PBEsol gives LaZn$_2$In [Pmma] an enthalpy of formation of -0.39 eV atom⁻¹. r2SCAN gives Vac$_\text{Mo}^{0}$ (site 1 of 2) in BaMoO$_3$ [R-3m] (30-atom cell) (remark: doubtful) a net spin magnetisation per cell of 4 μB. r2SCAN+D3(BJ) predicts that NaAlP2Se6 [C2] has an atomic volume of 24.1 Å³ per atom. rev-vdW-DF2 predicts that the (100) surface of barium aluminum sulfide [P4/nbm] (7.7 Å film) has a calculated bandgap of 3.19 eV. When bulk BaAl2S4 (cubic, Pa-3) is measured, the band gap is 4.1 eV. r2SCAN gives Al3PAs2 [C2] an electron effective mass of 0.30 m₀. PBEsol predicts that a nanosheet of Hf$_2$Pt$_2$S$_3$Se$_5$ (remark: doubtful) has an electron affinity of 4.88 eV. HSE06 predicts that Ba$_2$Pt$_6$AlP [R-3m] has an electronic density of states near the Fermi level (within about 0.4 eV) of 0.286 states/eV per atom. LDA gives the (110) surface of Sc$_5$NiAg$_4$ [P4/mmm] (6.9 Å film) an electronic density of states near the Fermi level (within about 0.2 eV) of 1.023 states/eV per atom. PET-OMat-S (machine-learned potential) gives CoMg$_4$ [Pm-3m] a bulk modulus K of 43 GPa. PBEsol predicts that RbAg3Te2 [C2/m] has a shortest interatomic distance of 2.725 Å. r2SCAN gives Vac$_\text{La}^{0}$ (site 1 of 3) in SrLa$_3$Au$_4$ [P4/mmm] (32-atom cell) a mean outward relaxation of the nearest neighbours around the defect of 0.236 Å and a largest host-atom relaxation distance of 0.300 Å. vdW-DF3-opt2 predicts that Al substituting for Mo (site 1 of 2) in delta-MoN [P63mc] (1 in 16) has an electronic density of states near the Fermi level (within about 0.4 eV) of 0.431 states/eV per atom. SevenNet-l3i5 (machine-learned potential) predicts that the (11-20) surface of Sc$_3$Sb$_2$S [P-3m1] (7.8 Å film) has an E$_{surf}$ of 0.87 J m⁻². HSE06 gives Mg$_2$YBiO$_6$ [R3] a calculated largest eigenvalue gap in the neighborhood of the Fermi level of 3.575 eV and a calculated highest occupied to lowest unoccupied eigenvalue gap of 3.407 eV. LDA predicts that Zr$_2$Ti$_2$C$_3$N [R-3m] has an electronic density of states near the Fermi level (within about 0.2 eV) of 0.244 states/eV per atom. LDA gives O substituting for N (next to 1 Ge and 3 Si) in ZrGe2Si3N8 [Imm2] (1 in 16) a calculated largest eigenvalue gap in the neighborhood of the Fermi level of 1.659 eV and a calculated highest occupied to lowest unoccupied eigenvalue gap of 0.000 eV.